DFT results

RbWOBr4 (space group C2/m, no. 12); r2SCAN+U+rVV10; second-order elastic constant C44 19.4 GPa; second-order elastic constant C55 8.6 GPa; second-order elastic constant C66 12.3 GPa; second-order elastic constant C15 -2.7 GPa; second-order elastic constant C25 -1.3 GPa; second-order elastic constant C35 -1.3 GPa
CoSb2F8 (space group C2/m, no. 12); HSE06 hybrid DFT; largest sphere-integrated Co moment magnitude 2.63 μ_B
Ni2Zn3Sn2 (space group P63/mmc, no. 194); r2SCAN meta-GGA; ⟨V_Bader⟩(Ni) 14.2 Å^3; ⟨V_Bader⟩(Zn) 13.8 Å^3; ⟨V_Bader⟩(Sn) 21.2 Å^3
KCaPuBr6 (space group P-31c); r2SCAN+rVV10 shifted to the HSE06 gap; n(E ⊥ c) at 589 nm 1.70; n (E ∥ c, λ = 589 nm) 1.68
Mg3InGa7 (space group Cmcm, no. 63); r2SCAN meta-GGA; distance between nearest gallium atoms 2.51 Å; NN In–Ga separation 2.76 Å; NN Mg–In separation 2.84 Å; NN Mg–Ga separation 2.91 Å
Ag3SbS4 (space group Pmn21); r2SCAN meta-GGA; average Bader charge of Ag 0.46 e; average Bader charge of Sb 1.61 e; average Bader charge of S -0.74 e
BaNi4As2 (space group Cmmm); r2SCAN meta-GGA; hyperbolic spectral bandwidth Δ(ħω) 0.00 eV; average interband contribution to Im(ε) in the 800–2500 nm range 33
NaLi2(NH)(NH2) (space group Pm, no. 6); r2SCAN meta-GGA; N 2p electron count per atom (filled states) 4.6; centroid of the occupied N 2p PDOS (E_VBM = 0) -2.84 eV; H 1s electron count per atom (filled states) 0.4; centroid of the occupied H 1s PDOS (E_VBM = 0) -6.50 eV